crystal; symmetry; system; theory; remark; ⁹⁵Mo Fermi contact coupling [MHz]; anisotropic ⁹⁵Mo hyperfine constant b (A∥ = a + 2b) [MHz]
2H-aluminum nitride; -; Mo_Al, charge -1, spin 2, about C1 symmetry, nucleus: Mo with 4 N at 2.11 to 2.18 Å, part of the defect and with the most spin; hybrid DFT (HSE06); "transition-metal guests' couplings missed their lab check; the orbital term is left out, and may be large"; 51.5; 8.79
sapphire (alumina); -; Mo_Al, charge +2, spin 1/2, about C1 symmetry, nucleus: Mo with 6 O at 1.81 to 2.02 Å, part of the defect and with the most spin; r2SCAN on HSE06 geometries; "transition-metal guests' couplings missed their lab check; the orbital term is left out, and may be large"; 82.3; 33.3
diamond (carbon); -; Mo_C, charge +1, spin 1/2, about C2v symmetry, nucleus: Mo with 12 C at 1.85 to 2.57 Å, part of the defect and with the most spin; hybrid DFT (HSE06); "transition-metal guests' couplings missed their lab check; the orbital term is left out, and may be large"; 58.1; 29.0
rutile tin dioxide; No. 136; Mo_Sn, charge 0, spin 1, about C2h symmetry, nucleus: Mo with 6 O at 2.01 to 2.06 Å, part of the defect and with the most spin; r2SCAN on HSE06 geometries; "transition-metal guests' couplings missed their lab check; the orbital term is left out, and may be large"; 70.7; -13.0